Simulation summary

optB88-vdW//rev-vdW-DF2 gives the reaction Ru(cymene)(chd)(g) + 5 HCHO(g) → Ru(s) + 8 C2H2(g) + 5 CO(g) + 8 H2(g) (chd: 1,3-cyclohexadiene, cymene: p-cymene) (remark: this method missed its lab check, putting depositions too far uphill) an electronic reaction energy of 21.45 eV, a reaction free energy with each gas at 1 bar (200 °C) of 8.58 eV, a reaction free energy with each gas at 1 bar (300 °C) of 6.37 eV and a reaction free energy with each gas at 1 bar (400 °C) of 4.14 eV.

rev-vdW-DF2 predicts that the reaction Rh(acac)(CO)2(g) + 27/2 O3(g) → Rh(s) + 7 CO2(g) + 27/2 O2(g) + 7/2 H2O(g) (acac: acetylacetonate) (remark: this method missed its lab check, putting depositions too far uphill) has an electronic reaction energy of -46.31 eV, a reaction free energy with each gas at 1 bar (200 °C) of -52.42 eV, a reaction free energy with each gas at 1 bar (300 °C) of -53.73 eV and a reaction free energy with each gas at 1 bar (400 °C) of -55.01 eV.

RPBE//rev-vdW-DF2 gives the reaction MoCp(CO)2(NO)(g) + 17/18 O3(g) → Mo(s) + 5/6 CpH(g) + 2 CO2(g) + 5/6 CO(g) + NO(g) (remark: this method missed its lab check, putting depositions too far uphill) an electronic reaction energy of -4.76 eV, a reaction free energy with each gas at 1 bar (200 °C) of -6.63 eV, a reaction free energy with each gas at 1 bar (300 °C) of -7.00 eV and a reaction free energy with each gas at 1 bar (400 °C) of -7.37 eV.

r2SCAN+rVV10//rev-vdW-DF2 gives the reaction Ir(CH2CHCH2)3(g) + 9 (CH3)2NNH2(g) → Ir(s) + 9 CH3NCH2(g) + 9 HCN(g) + 33/2 H2(g) (remark: this method missed its lab check, putting depositions too far uphill) an electronic reaction energy of 18.10 eV, a reaction free energy with each gas at 1 bar (200 °C) of -3.35 eV, a reaction free energy with each gas at 1 bar (300 °C) of -6.86 eV and a reaction free energy with each gas at 1 bar (400 °C) of -10.42 eV.

optB88-vdW//rev-vdW-DF2 predicts that the reaction Co(iPr-dad)2(g) + 2 SiH2I2(g) → CoSi2(s) + 2 CH3CH(CH3)NCCHNC(CH3)CH3(g) + 4 H2(g) + 4 I(g) (iPr-dad: 1,4-diisopropyl-1,4-diazabutadiene) (remark: this method missed its lab check, putting depositions too far uphill) has an electronic reaction energy of 9.39 eV, a reaction free energy with each gas at 1 bar (200 °C) of 4.58 eV, a reaction free energy with each gas at 1 bar (300 °C) of 3.69 eV and a reaction free energy with each gas at 1 bar (400 °C) of 2.80 eV.